First-principles data

compound  space group  case  measured  theory  remark  result
monoclinic Sr2HfPtO6  C2/m, monoclinic  -  -  MACE-MPA-0 (machine-learned potential)  -  lowest q = 0 optical phonon frequency ν_opt (minus sign if imaginary) 66.01 cm-1
tetragonal Ti4Ru5Al  P4/mmm, tetragonal  -  -  r²SCAN+rVV10  -  computed bandgap energy 0.0 eV
tetragonal La2FeIr4Ga3  P-4m2, tetragonal  -  -  DFT-PBEsol  not the ground state  N(E) within ~0.2 eV of EF 0.711 states/eV per atom; spin polarization near the Fermi level -31.80 %; GH 37.74 GPa; Hill-averaged Young's modulus 104.3 GPa; second-order elastic constant C11 193.5 GPa; second-order elastic constant C12 108.2 GPa
trigonal RbIrS2  P-3m1, trigonal  -  -  DFT (LDA)  -  directional harmonic mean hole mass ⟨1/mh*⟩⁻¹ 0.859 m₀; GH 43.90 GPa; Hill-averaged Young's modulus 112.2 GPa; second-order elastic constant C11 168.2 GPa; second-order elastic constant C12 62.98 GPa
monoclinic Cd2Sn2AsSb3  C2, monoclinic  under biaxial strain of -1.5% in the (100) plane  -  DFT-HSE06  -  computed direct band gap 0.199 eV
Cr4Zn2CS  P-3m1  -  -  DFT-r2SCAN  not the ground state; doubtful: it relaxed to a cell whose proportions differ from the given one's by over 8%  lowest q = 0 optical phonon frequency ν_opt (minus sign if imaginary) 73.59 cm-1
Sn3Si2  R-3m  -1% biaxial strain in the (0001) plane  -  SCAN  -  computed bandgap energy 0.0 eV
AgH4C2N3Te2  P21/c  -  -  vdW-DF3-opt1  -  computed direct band gap 2.203 eV
Lu3Zn4Si2  P-62m  -  -  r²SCAN+SOC  -  N(E) within ~0.2 eV of EF 0.333 states/eV per atom
monoclinic C8H18N2S4  C2/m, monoclinic  -  -  SevenNet-0+D3(BJ) (machine-learned potential)  doubtful: it relaxed to a cell whose proportions differ from the given one's by over 8%  volume per atom 10 A^3/atom
tetragonal URh2Ge2  P4/nmm, tetragonal  -  URh2Ge2 (phase not stated): band gap = 0 eV (a metal, no gap)  DFT-HSE06  not the ground state  computed bandgap energy 0.0 eV
cubic RbKHgSb  F-43m, cubic  -  -  DFT-HSE06  -  N(E) within ~0.2 eV of EF 0.457 states/eV per atom; mean Fermi velocity ⟨vF⟩ 4.520 10⁵ m/s
monoclinic C6H8N2O2  P2_1/c, monoclinic  external pressure of 6 GPa  -  r²SCAN+D3(BJ)  -  computed direct band gap 2.291 eV
Mg4CdHgS6  P2/m  -  -  MACE-MPA-0 (machine-learned potential)  -  formation energy from the elements -1.0 eV/atom
trigonal ZrMo2O8  P-3m1, trigonal  external pressure of 6 GPa  -  SCAN+rVV10  doubtful  directional harmonic mean hole mass ⟨1/mh*⟩⁻¹ 4.173 m₀
hexagonal V3Nb3Ge2Si  P-62m, hexagonal  external pressure of 5 GPa  -  OFR2  -  magnetic moment per atom 0.4 μB/atom